low-density amorphous InGaZnO<sub>4</sub> (5.53 g/cm³), In atom (bonded to 6 O; 3.85 Å from the defect) at an O vacancy holding two H (charge 0; as two H on metals; the missing O was bonded to 1 In, 1 Ga and 1 Zn; nearest metals Zn at 2.6 Å, In at 2.6 Å, Ga at 2.7 Å, Zn at 2.9 Å and Zn at 3.2 Å) | LAK on r2SCAN geometries (remark: such values missed their lab check, which had only other elements; a learned potential made the glass) | ¹¹⁵In quadrupole coupling C_Q (eQV_zz/h) -217 MHz